Simulation summary

DFT (r2SCAN) gives an interstitial W solute atom in organically modified silicate glass (SiCOH) with two methyl groups to every three Si (charge state +1, E_F at midgap, averaged over the lowest-energy site of each cell) (remark: not checked against measurements; the glass is a bond-switching model) a solution energy with respect to elemental bulk W of 5.52 eV and an incorporation energy relative to an isolated W atom of -2.40 eV. DFT (r2SCAN) predicts that an Ir_Nb center in NbN (P-6m2) (element-rich limits at μ_i = μ_i(pure element) or where a vacancy formation energy reaches zero, other compounds neglected) (remark: not checked against measurements) has an Ir impurity formation energy in the Nb-rich limit, referenced to bulk Ir of 4.72 eV and an Ir impurity formation energy in the N-rich limit, referenced to bulk Ir of 2.06 eV. RPBE on r2SCAN geometries gives a Ge_N center in TiTaN2 (I41/amd) (ordered alloy) (remark: not checked against measurements) a dissolution energy of Ge with bulk Ge and N2 as reference states of 5.76 eV. DFT (r2SCAN) gives an Sn atom inserted into amorphous Ta3N5 (charge state +4, E_F at midgap, averaged over the lowest-energy site of each cell) (remark: not checked against measurements; a learned potential made the glass) a solution energy with respect to elemental bulk Sn of -1.25 eV and an incorporation energy relative to an isolated Sn atom of -4.38 eV. DFT (r2SCAN) predicts that an Os_C center in ZrC (Fm-3m) (remark: not checked against measurements) has a solution energy of Os relative to bulk Os and diamond of 7.31 eV. PBEsol on rescaled r2SCAN geometries gives a Cl_i center in Nb2N (P-31m) (minimum-energy configuration, Cl uptake from Cl2 gas) (remark: not checked against measurements; the lowest interstitial has a host atom off its site, which may take a high barrier to reach; in the undisturbed crystal it would dissolve less, bind to vacancies more strongly and perhaps move faster) a solution energy without ZPE correction of 3.40 eV and a ZPE-corrected solution energy (ZPE from r2SCAN) of 3.45 eV. DFT (r2SCAN) predicts that C trapped at a vacancy of N in Ta4N5 (I4/m) (the lowest of the inequivalent N sites, C next to 5 Ta, including the vacancy's formation, C taken from diamond, removed N referred to the pure element) (remark: not checked against measurements) has a solution energy without ZPE correction of 1.23 eV. RPBE on r2SCAN geometries predicts that a Mn_Ti center in Ti2CN (I41/amd) (ordered alloy) (remark: not checked against measurements) has a defect formation energy of dissolved Mn, chemical potentials fixed by bulk Mn and bulk Ti of 3.08 eV. r2SCAN+rVV10 on r2SCAN geometries predicts that an extra bismuth atom in porous organosilicate glass (SiCOH) with a 2:3 methyl-to-Si ratio (q = 0, ensemble mean over amorphous models, lowest-energy site in each) (remark: not checked against measurements; the glass is a bond-switching model) has a solution energy with respect to elemental bulk Bi of 2.21 eV and an incorporation energy relative to an isolated Bi atom of -0.33 eV. RPBE on rescaled r2SCAN geometries gives Cl bound to the N vacancy in HfN (Fm-3m) (Cl with 6 Hf and 12 N neighbors, incl. vacancy formation, μ_Cl from HCl with H2 released, μ_N from pure N) (remark: not checked against measurements) a solution energy without ZPE correction of 6.01 eV and a ZPE-corrected solution energy (ZPE from r2SCAN) of 6.02 eV. PBEsol on rescaled r2SCAN geometries gives I bound to the Al vacancy in PtAl2 (Fm-3m) (I neighboring 4 Pt and 6 Al, vacancy creation included, reference states: I2(g) for added I, elemental aluminum for removed Al) (remark: not checked against measurements) a solution energy without ZPE correction of 2.53 eV and a ZPE-corrected solution energy (ZPE from r2SCAN) of 2.55 eV. DFT (r2SCAN) predicts that P bound to the Si vacancy in VSi2 (P6222) (P neighboring 5 V and 9 Si, vacancy creation included, reference states: P2(g) for added P, elemental silicon for removed Si) (remark: not checked against measurements) has a solution energy without ZPE correction of -1.04 eV and a heat of solution with zero-point correction of -1.01 eV. RPBE on r2SCAN geometries predicts that an extra Hf atom in amorphous Ru72B28 (relaxed from the largest voids, mean over sites) (remark: not checked against measurements; a learned potential made the glass) has a solution energy with respect to elemental bulk Hf of -0.60 eV and an insertion energy at the transition state of the easiest hop, with respect to bulk Hf of 1.25 eV. PBEsol on r2SCAN geometries gives Sb on Os's site in Os (P63/mmc) (remark: not checked against measurements) a Sb defect formation energy (reference: elemental bulk Sb) of 2.30 eV. HSE06 on r2SCAN geometries predicts that an Mo atom inserted into amorphous Zr2Al2O7 (charge state +5, E_F at midgap, averaged over the lowest-energy site of each cell) (remark: not checked against measurements; a learned potential made the glass) has an incorporation energy relative to an isolated Mo atom of -4.54 eV. PBEsol on r2SCAN geometries gives a Ti_Al center in AuAl2 (Fm-3m) (element-rich limits at μ_i = μ_i(pure element) or where a vacancy formation energy reaches zero, other compounds neglected) (remark: not checked against measurements) a Ti impurity formation energy in the Au-rich limit, referenced to bulk Ti of -0.10 eV and a Ti impurity formation energy in the Al-rich limit, referenced to bulk Ti of 0.58 eV. DFT (r2SCAN) predicts that O bound to the Ni vacancy in NiSi (Pnma) (O coordination: 3 Si, incl. E_f(V_Ni) vs. elemental Ni, O source: H2O, H2 released) (remark: not checked against measurements) has a solution energy without ZPE correction of 2.41 eV and a heat of solution with zero-point correction of 2.19 eV. DFT (r2SCAN) gives a Ru_i center in NiSi2 (Fm-3m) (remark: not checked against measurements; it pushes an atom of Ni off its site) a Ru defect formation energy (reference: elemental bulk Ru) of 0.19 eV. DD-PBE0 on r2SCAN geometries gives an Ru atom inserted into amorphous CaMgSi2O6 (q = 0, ensemble mean over amorphous models, lowest-energy site in each) (remark: not checked against measurements; a learned potential made the glass) an incorporation energy relative to an isolated Ru atom of -1.36 eV. RPBE on r2SCAN geometries gives a Ge_C center in Ta2AlC (P63/mmc) (remark: not checked against measurements) a solution energy of Ge relative to bulk Ge and diamond of 4.96 eV. PBEsol on r2SCAN geometries predicts that an Ir_Al center in Ru2Al3 (I4/mmm) (lowest-energy inequivalent site) (remark: not checked against measurements) has a defect formation energy of dissolved Ir, chemical potentials fixed by bulk Ir and bulk Al of 1.96 eV. DFT (r2SCAN) gives N bound to the C vacancy in NbC (Fm-3m) (N adjacent to 6 Nb, relative to the defect-free crystal and gas-phase N2, pure C as reservoir for the removed C) (remark: not checked against measurements; the defect's cell may have distorted, which slightly raises its energy) a solution energy without ZPE correction of -1.00 eV and a heat of solution with zero-point correction of -1.00 eV. optB86b-vdW on r2SCAN geometries predicts that a Mg_Zr center in ZrSi2 (Cmcm) (element-rich limits at μ_i = μ_i(pure element) or where a vacancy formation energy reaches zero, other compounds neglected) (remark: not checked against measurements) has a Mg impurity formation energy in the Zr-rich limit, referenced to bulk Mg of 2.76 eV and a Mg impurity formation energy in the Si-rich limit, referenced to bulk Mg of 0.75 eV. RPBE on r2SCAN geometries predicts that interstitial Au in Ti3SiC2 (P63/mmc) (remark: not checked against measurements) has an Au defect formation energy (reference: elemental bulk Au) of 1.40 eV.